First-principles data

According to DFT (PBE), TiSi2C3 (P3m1) (-1.5% biaxial strain in the (0001) plane) (remark: doubtful) has a mh* (harmonic average over directions) of 0.841 mₑ.

At the PBEsol+D3 level, Al3PAsSb (P3m1) shows a mh* (harmonic average over directions) of 0.249 mₑ, a Hill shear modulus of 36.52 GPa, an E_Hill of 93.15 GPa, an elastic stiffness coefficient c11 of 123.9 GPa and an elastic stiffness coefficient c12 of 43.49 GPa.